First-principles data

According to r²SCAN+rVV10, the reaction MoO2Cl2 → MoO2Cl* + Cl* at a full inhibitor layer of aniline (bound by aniline → C6H6N* + ½ H2; 3.0 per nm²) on bare Rh(111) (0.99 nm² cell) (remark: r2SCAN+rVV10's magnetism here may be an artefact) has an interatomic distance between the reacting molybdenum and chlorine atoms at the transition state of 2.75 angstrom and an interatomic distance between the reacting chlorine and rhodium atoms at the transition state of 2.75 angstrom. According to RPBE//r²SCAN+rVV10, tricarbonyl(trimethylenemethane)ruthenium adsorbed on W(110) with a (2×1) overlayer of 0.5 ML O in threefold hollow sites (1.13 nm² surface unit cell) (remark: not checked against measurements; a bond of the adsorbed molecule is much longer than in the gas; a lower, reacted state exists) has an adsorption energy for molecular (undissociated) adsorption, negative if favorable of 1.39 eV. At the transition-state theory on r²SCAN+rVV10 level, the reaction CH3O3S* + H2 → MeSO3H + H* at a full inhibitor layer of methanesulfonic acid (bound by MeSO3H → CH3SO3* + ½ H2; 5.6 per nm²) on clean (100) surface of TiN (A = 1.78 nm², P = 10 Pa) (remark: this method missed its lab check on layers' densities and losses) shows a log10 k in s⁻¹ for the product desorption step at 250 °C of 8.4 and a log10 of the reaction probability per impingement at T = 250 °C of -28.8. At the r²SCAN+rVV10 level, the reaction Al(iBu)3 → Al(iBu)2* + iBu* (Al(iBu)3 = triisobutylaluminium) at a full inhibitor layer of aniline (bound by aniline → C6H6N* + ½ H2; 2.6 per nm²), less one molecule per cell, on Mo(110) (clean surface) (1.54 nm² surface unit cell) shows a Bader charge of the reacting Mo atom at the transition state of 0.48 e, a Bader charge of the reacting Al atom at the transition state of 1.66 e and a Bader charge of the reacting C atom at the transition state of -0.37 e. At the transition-state theory on rev-vdW-DF2//r²SCAN+rVV10 level, the reaction [C8H20NSi]* + Ru(EtCp)2 → EtCp* + [C8H20NSi]Ru(EtCp)* (Ru(EtCp)2 = bis(ethylcyclopentadienyl)ruthenium) at a full inhibitor layer of (tert-butyl)(dimethylamino)dimethylsilane (bound by SiMe2(tBu)(NMe2) → SiC8H20N* + ½ H2; 1.9 per nm²) on Ru(0001) (clean surface) (A = 1.57 nm², P = 10 Pa) (remark: not checked against measurements; from a constrained structure, not a true saddle; the final products' energy is unknown; with estimated vibrations) shows a lg(r_net / s⁻¹) per site, competing pathways excluded, T = 150 °C of -62.7, a lg(r_net / s⁻¹) per site, competing pathways excluded, T = 250 °C of -51.0 and a lg(r_net / s⁻¹) per site, competing pathways excluded, T = 350 °C of -43.0. According to r²SCAN+rVV10, H2 adsorbed on amorphous WO3 with 4.1 OH per nm² (a model of tungsten's native oxide), carrying the product of O-H* + Mo(cht)(CO)3 → O-Mo(CO)3(cht·H)* (1.46 nm² surface unit cell) (remark: one patch of a glass that a learned potential made; the precursor's own reaction is doubtful) has a minimum H(molecule)–O(surface) distance of 2.77 angstrom and an adsorbate net charge from Bader analysis of 0.00 e. According to optB88-vdW//r²SCAN+rVV10, the reaction [C4H12NSi]* + CoCp(CO)2 → [C4H12NSi]Co(C5H5)(CO)* + CO (CoCp(CO)2 = dicarbonyl(cyclopentadienyl)cobalt) at a full inhibitor layer of bis(dimethylamino)dimethylsilane (bound by SiMe2(NMe2)2 + H* → SiC4H12N* + C2H7N; 2.1 per nm²), less one molecule per cell, on a-SiO2 slab with 4.1 surface OH per nm² (1.45 nm² surface unit cell) (remark: not checked against measurements; one patch of a glass that a learned potential made; the reference layer relaxed to a lower form; the slab has a lower form) has a transition-state level, with the zero of energy at the separated reactants of 1.10 eV, an activation barrier relative to the adsorbed state of 1.97 eV, an energy change of reaction from isolated reactants to adsorbed products of 0.97 eV and an energy of the separated products relative to the separated reactants of 1.17 eV. At the transition-state theory on rev-vdW-DF2//r²SCAN+rVV10 level, the reaction Hf(NMe2)4 → C8H23HfN4* + H* (by C-H scission; Hf(NMe2)4 = tetrakis(dimethylamido)hafnium) at a full inhibitor layer of pyridine (bound by pyridine → C5H4N* + H*; 3.8 per nm²), less one molecule per cell, on clean C54-TiSi2(001) (A = 1.57 nm², P = 10 Pa) (remark: not checked against measurements; assumes that the H is carried off; from a constrained structure, not a true saddle; its electronic state is in doubt; the slab has a lower form; with estimated vibrations) shows a lg(r_net / s⁻¹) per site, competing pathways excluded, T = 150 °C of -18.1, a lg(r_net / s⁻¹) per site, competing pathways excluded, T = 250 °C of -16.1 and a lg(r_net / s⁻¹) per site, competing pathways excluded, T = 350 °C of -14.6.